First-principles data

Crystal; Space group; Theory; Lowest ω_opt(Γ) (< 0 if imaginary) [cm^-1]
CuAuAs₂O₂Se₂; P4̄m2; MACE-MPA-0 (machine-learned potential); -233.9
Cs2MgZnP2; P-4m2; PET-OMat-S (machine-learned potential); 53.71
HfVCN; R3m; PET-MAD-S 1.6 (machine-learned potential); 156.5
ordered TiSi₀.₅Ge₀.₅; Pmmm; PET-OMat-S (machine-learned potential); 87.18